Computed values

Formula	Symmetry	Case	Theory	Remark	Result
rhombohedral Ga5N4P	R3m	neutral Ga interstitial, cell size N_atoms = 30	r²SCAN	-	DOS within ~0.4 eV of E_F 0.100 states/eV per atom
triclinic Pt2Au13	P-1	neutral Au monovacancy (site 6 of 7), cell size N_atoms = 30	optPBE-vdW	-	DOS within ~0.4 eV of E_F 0.332 states/eV per atom
Au4Ag3CdIn	Cm	-	GGA-PBEsol	-	DOS within ~0.4 eV of E_F 0.294 states/eV per atom; frequency of the highest optical mode at Γ in the computed cell 149.3 1/cm
tetragonal La2SbSe	P4/mmm	-	optB88-vdW	-	DOS within ~0.4 eV of E_F 0.468 states/eV per atom
monoclinic Au5Sn2Sb2	C2/m	neutral Sn monovacancy, cell size N_atoms = 27	r2SCAN+SOC	-	DOS within ~0.4 eV of E_F 0.373 states/eV per atom
rhombohedral Au2AgSn4	R-3m	-	r²SCAN	-	DOS within ~0.4 eV of E_F 0.381 states/eV per atom
monoclinic Ge6Si5C3	Cm	-	rev-vdW-DF2	-	DOS within ~0.4 eV of E_F 0.062 states/eV per atom
monoclinic Ga4Al4N5As3	Cm	neutral Ga-on-As antisite (next to 4 Ga), cell size N_atoms = 32	WC	-	DOS within ~0.4 eV of E_F 0.108 states/eV per atom
monoclinic Hf6CuZn5	C2/m	neutral Zn monovacancy (site 3 of 3), cell size N_atoms = 24	HSE03	-	DOS within ~0.4 eV of E_F 0.656 states/eV per atom
rhombohedral Sb	R-3m	Zr on a lattice site, 1 out of 54	r²SCAN	-	DOS within ~0.4 eV of E_F 0.285 states/eV per atom
orthorhombic Mg3Al13	Amm2	Mn at the Mg position (next to 10 Al and 2 Mg), 1 out of 6	GGA-PBEsol	-	DOS within ~0.4 eV of E_F 0.412 states/eV per atom; electron spin polarization in an energy window around E_F -7.51 %; total magnetization of the cell 2.442 μB; largest atomic spin magnetic moment 2.670 μB
MAX-phase Ti2GaN	-	-	r²SCAN	-	DOS within ~0.4 eV of E_F 0.411 states/eV per atom
tetragonal Y2Pd3RhGe4	P-4m2	neutral Pd monovacancy (5-fold site), cell size N_atoms = 40	r2SCAN+D3(BJ)-ATM	-	DOS within ~0.4 eV of E_F 0.468 states/eV per atom
orthorhombic VNbO4	Pmma	Co at the vanadium position, 1 out of 4	GGA-PBEsol	doubtful: the moment doesn't fit the electron count, so bands are partly filled on this k-mesh	DOS within ~0.4 eV of E_F 0.404 states/eV per atom; electron spin polarization in an energy window around E_F 13.07 %; total magnetization of the cell 5.794 μB; largest atomic spin magnetic moment 2.099 μB
Fe5GaAl2	I4/mmm	-	GGA-PBEsol	-	DOS within ~0.4 eV of E_F 1.018 states/eV per atom; electron spin polarization in an energy window around E_F -29.25 %; largest atomic spin magnetic moment 2.207 μB
orthorhombic RhIn5	Pmma	-	GGA-PBEsol	-	DOS within ~0.4 eV of E_F 0.359 states/eV per atom
tetragonal BaAgO2	P4/mmm	neutral Ba monovacancy, cell size N_atoms = 32	GGA-PBEsol	-	DOS within ~0.4 eV of E_F 0.536 states/eV per atom
YbRu2Ge2	I4/mmm	Ag substituting for Ru, 1 in 10	LDA	-	DOS within ~0.4 eV of E_F 0.534 states/eV per atom
triclinic Pd13B2	P-1	C at the B position, 1 out of 4	r²SCAN	-	DOS within ~0.4 eV of E_F 0.880 states/eV per atom
SrCo5P2	Immm	-	HSE	-	DOS within ~0.4 eV of E_F 0.376 states/eV per atom
CaCuAl	I4/mmm	neutral Cu interstitial, 30-atom cell	GGA-PBEsol	-	DOS within ~0.4 eV of E_F 0.400 states/eV per atom
hexagonal LaV6Sn6	P6/mmm	-	r²SCAN	-	DOS within ~0.4 eV of E_F 0.605 states/eV per atom
A15 V3Au	Pm-3n	Bi at the vanadium position, 1 out of 24	GGA-PBEsol	-	DOS within ~0.4 eV of E_F 1.302 states/eV per atom
hexagonal La3Sc2Ge3	P6_3/mcm	neutral Ge-on-Sc antisite, cell size N_atoms = 32	rev-vdW-DF2	-	DOS within ~0.4 eV of E_F 0.858 states/eV per atom
triclinic TiZrSeTe3	P1	-	r2SCAN+D3(BJ)	-	DOS within ~0.4 eV of E_F 0.325 states/eV per atom
rhombohedral CoPdGe4	R-3m	Ir at the Co position, 1 out of 4	r2SCAN-L	-	DOS within ~0.4 eV of E_F 0.372 states/eV per atom
tetragonal Zr5AgIn4	P4/mmm	Hg at the In position (site 1 of 2), 1 out of 16	GGA-PBEsol	-	DOS within ~0.4 eV of E_F 0.688 states/eV per atom
cubic Nb3Rh	Pm-3n	Sn at the Rh position, 1 out of 8	r2SCAN+SOC	-	DOS within ~0.4 eV of E_F 0.848 states/eV per atom
orthorhombic La3Ti4O12	Amm2	neutral La monovacancy (site 3 of 3), cell size N_atoms = 38	r²SCAN	-	DOS within ~0.4 eV of E_F 0.434 states/eV per atom
orthorhombic Ca3CrN3	Cmcm	-	r²SCAN	-	DOS within ~0.4 eV of E_F 0.134 states/eV per atom; electron spin polarization in an energy window around E_F 63.88 %
triclinic In7N6As	P1	neutral In monovacancy (site 5 of 7), cell size N_atoms = 28	GGA-PBEsol	-	DOS within ~0.4 eV of E_F 0.262 states/eV per atom
orthorhombic Ca3Pd2Au	Cmmm	neutral Au monovacancy, cell size N_atoms = 24	r²SCAN	-	DOS within ~0.4 eV of E_F 0.361 states/eV per atom